Simulation summary

1. single F-for-O substitution in a low-density model of amorphous InGaZnO4 at 4.75 g/cm³, at an O site originally bonded to In at 2.11 Å, In at 2.14 Å, In at 2.26 Å: r²SCAN (remark: a learned potential made the glass; not checked against measurements; one site in one model) reaction energy for filling the oxygen vacancy with ½F2 (charge state 0 → +1, Fermi level at the CBM, negative if favorable) -4.48 eV, reaction energy for filling the oxygen vacancy with ½F2 (charge state +2 → +1, Fermi level at the CBM, negative if favorable) -5.08 eV
2. single Cl-for-O substitution in an amorphous oxide with cation composition In:Ga:Zn = 10:1:1, at an O site originally bonded to In at 2.01 Å, In at 2.12 Å, In at 2.14 Å: DD-PBE0 (remark: a learned potential made the glass; not checked against measurements; one site in one model) reaction energy for filling the oxygen vacancy with ½Cl2 (charge state 0 → +1, Fermi level at the CBM, negative if favorable) -1.12 eV, reaction energy for filling the oxygen vacancy with ½Cl2 (charge state +2 → +1, Fermi level at the CBM, negative if favorable) -2.01 eV